First-principles data

formula; symmetry; case; theory; remark; result
amorphous indium gallium zinc oxide with an atomic ratio of In:Ga:Zn = 2:3:1; -; "O atom (bonded to 1 In and 2 Ga; 2.71 Å from the defect) at interstitial H (charge +1; as a hydroxyl; nearest metals Ga at 2.4 Å, Ga at 2.5 Å, Ga at 2.9 Å, Ga at 2.9 Å and In at 3.4 Å)"; HSE06 on r2SCAN geometries; "such values missed their lab check; a learned potential made the glass"; ¹⁷O C_Q 4.96 MHz
the gas-phase dissociative ionization e⁻ + MnCp(CO)(SMe2) → MnCp(SMe2) + CO⁺ + 2 e⁻; -; -; ωB97M-V//ωB97X-D3(BJ); not checked against measurements; thermochemical threshold at 0 K 15.21 eV
reaction RuCp(CO)* → Ru(CO)* + (Cp)* on Ru(10-15); -; -; harmonic transition-state theory on r2SCAN+rVV10//rev-vdW-DF2; "the same calculation in rev-vdW-DF2 missed its lab check on barriers; an adsorbate's ring lies on the surface, and has nearly left its metal"; "base-10 logarithm of the forward reaction rate constant in s⁻¹ at 200 °C 4.9; base-10 logarithm of the forward reaction rate constant in s⁻¹ at 300 °C 6.4; base-10 logarithm of the forward reaction rate constant in s⁻¹ at 400 °C 7.5"
hydroxylated monoclinic HfO2(-111) surface (2.3 terminal OH/nm², 2.3 bridging OH/nm²); -; "N atom (in C6H18N3Sn; bonded to 2 C and Sn, and to Hf of the surface; one of 2 alike) of the adsorbed product of the step O-H* + Sn(NMe2)4 → O-Sn(NMe2)3* + HNMe2, at a coverage of 0.76/nm²"; r2SCAN+rVV10; the product may have lower forms; "shortest N–C bond length 1.47 angstrom; longest N–C bond 1.49 angstrom; internuclear distance of the nitrogen-tin bond 2.13 angstrom; adsorbate–surface N–Hf bond length 2.45 angstrom; height relative to the topmost heavy atom of the surface before adsorption 0.7 angstrom"
V_O in a-In-Zn-O (In:Zn = 1:2); -; sample #5, 156 atoms; DD-PBE0; "a learned potential made the glass; not checked against measurements"; +2/0 transition level depth below the conduction band edge, from the global-minimum site of each charge state -0.10 eV
ScAl7N8; Cm; Pd on Sc's site, an ordered alloy; r2SCAN with HSE06 band edges; -; "zero-phonon line for hole capture in charge state -1 3.01 eV; structural relaxation energy after a defect of charge -1 captures a hole 0.50 eV; avg. phonon energy (h⁺ capture at q = -1) 76 meV; lower bound on the electron–phonon coupling strength (Huang–Rhys S) for hole capture at defect charge -1 6.6; classical nonradiative hole-trapping barrier (defect charge -1 before capture) 3.18 eV; emission FWHM at 300 K for hole capture in charge state -1 0.48 eV"
surface reaction N2H4(ads) → 2 NH2(ads) on Rh(111) with 1.9 preadsorbed Cp ligands per nm²; -; slab cell with a surface area of 1.57 nm²; rev-vdW-DF2; -; "stretched N–N distance of the dissociating bond in the transition state 1.95 angstrom; abs(ν_imag) at the TS, rigid slab 280 1/cm; total net Bader charge of the adsorbed species in the TS geometry -0.10 e; ZPVE correction to the forward barrier height -0.11 eV"
rhombohedral TiBaO3; -; Zn incorporated on the Ti sublattice (Zn_Ti); DFT-HSE06; the host's gap is unsure; "(+/0) CTL below the CBM 3.65 eV; (0/2-) CTL above the VBM 0.96 eV; (0/2-) CTL below the CBM 3.20 eV"
bare (0001)-oriented cobalt surface; -; N atom (bonded to 3 Co of the surface) of adsorbed atomic N, at a coverage of 1.19/nm²; RPBE ΔSCF on r2SCAN+rVV10 geometries; -; N 1s core-level binding energy (CLBE, Fermi-level reference, aligned to one measured peak) 396.51 eV
amorphous InGaZnO4 surface with 6.9 OH groups per nm²; -; "band of the Hf-Cl stretch of Cl bonded to Hf (mixed with the motion of the slab's own bonds; one mode per cell) at the reacting site before the step O-HfCl3* + H2O → O-HfCl2(OH)* + HCl (earlier: HfCl4 binds at O-H and loses Cl as HCl), cell area 1.2 nm²"; DFT-PBEsol; "not checked against measurements; one small patch, and a learned potential made the glass; other bonds also changed, which the equation doesn't show; less sure, as it couples to atoms that were held; rough, from few k-points"; per-cell infrared absorption intensity summed over x and y in the surface plane 110 km/mol
(0001) face of beta-Si3N4 carrying 6.0 NH2 sites and 6.0 NH sites per nm²; -; loss peak (mostly the scissor of NH2 bonded to Si) in the infrared difference spectrum (after less before, reacting groups only, field normal to the surface, 20 cm-1 line width) of the step N-H* + Mo(NtBu)2(NMe2)2 → N-Mo(NtBu)2(NMe2)* + HNMe2, cell area 1.5 nm²; r2SCAN+rVV10; "such values missed their lab check in r2SCAN+rVV10; the product may have lower forms"; ν̃_harm 1530 1/cm
clean GaN(10-10) surface; -; ordered monolayer of the phosphonic acid C11H25O4P (R-PO(OH)2 → RPO3H* + H*, R = 11-hydroxyundecyl, H* on a surface anion), Γ = 3.04 molecules nm⁻², 1/cell; BEEF-vdW on rev-vdW-DF2 geometries; "this kind of calculation missed its lab check; such changes were mostly too negative; protons moved, so the layer isn't quite the equation's product"; work function change upon coating (vacuum level shift, no band bending) 0.77 eV